| Formula | Space group | Theory | Remark | E_form [eV/atom] | measured |
|---|---|---|---|---|---|
| Zn4BiTeSBr | I-4m2 | MACE-MPA-0 (machine-learned potential) | - | -0.24 | - |
| InGa4N5 | Imm2 | PBEsol | - | -0.44 | - |
| Y2Si2CN6 | Immm | SG4 | doubtful: it includes the strain energy of another functional's geometry | -0.78 | - |
| NaLiMgSe2 | I-4m2 | MS2 | doubtful: it includes the strain energy of another functional's geometry | -1.21 | - |
| LiTiCu4 | F-43m | BEEF-vdW | - | 0.02 | - |
| CGSe (CuGaSe2) | R-3m | HSE06 | - | -0.38 | CuGaSe2 (I-42d): formation enthalpy = -316.6 kJ/mol |
| ZrNbSe2Te2 | P2/m | LDA | - | -0.89 | - |
| BaSrSeSO8 | P3m1 | r2SCAN | - | -2.09 | - |
| Ti2HfZn | I4/mmm | rev-vdW-DF2 | doubtful: it includes the strain energy of another functional's geometry | -0.08 | - |
| RhCu7 | Fm-3m | PBEsol | - | 0.01 | - |
| TiGa | P4/mmm | PBEsol | - | -0.12 | - |
| Zn2Al | P-3m1 | MACE-MPA-0 (machine-learned potential) | - | 0.02 | - |
| BaLaCoO4 | I4mm | HSE06 | doubtful: it relaxed to a cell whose proportions differ from the given one's by over 8% | -2.47 | - |
| barium metaniobate (BaNb2O6) | P4/mmm | rev-vdW-DF2 | doubtful: it includes the strain energy of another functional's geometry | -3.05 | - |
| Ba2AlGa3O8 | P1 | MACE-MPA-0 (machine-learned potential) | - | -2.58 | - |
| MgYIr2In2 | P-3m1 | SevenNet-0 (machine-learned potential) | doubtful: it relaxed to a cell whose proportions differ from the given one's by over 8% | -0.44 | - |
| InGa5Al2As8 | R3m | r2SCAN | - | -0.48 | - |
| NaVI3 | P63/mmc | r2SCAN | not the ground state | -1.08 | - |
| WPtS3Te | P3m1 | rVV10 | - | -0.31 | - |
| NbTi5C3N3 | P4mm | PET-MAD-S 1.6 (machine-learned potential) | - | -1.46 | - |
| Zr7Au | P4/mmm | PET-OMAD-S (machine-learned potential) | doubtful: it relaxed to a cell whose proportions differ from the given one's by over 8% | -0.14 | - |
| Zn4SSeTe2 | I-42m | r2SCAN | - | -0.70 | - |
| Na2YInI6 | R3 | PET-OMat-S (machine-learned potential) | - | -1.29 | - |
| HfPtS2Se2 | C2/m | vdW-DF-cx | doubtful: it includes the strain energy of another functional's geometry | -0.91 | - |